ordered PbSe0.5Te0.5 (R-3m) by PBEsol -> energy relative to the Imma ordering -14.01 meV/atom